crystal  system  functional  remark  energy relative to AbA Ba stacking [meV per unit cell]  vdW gap d_vdW (atomic plane to atomic plane) [Å]
antiparallel bilayer of boron phosphide on WS2 midway between AbA Ba and AbA Cb stacking  stacking listed bottom to top, anions in uppercase, layers strained to a common in-plane lattice constant  rev-vdW-DF2  not checked against measurements; sensitive to the choice of valence shells  -5.28  3.432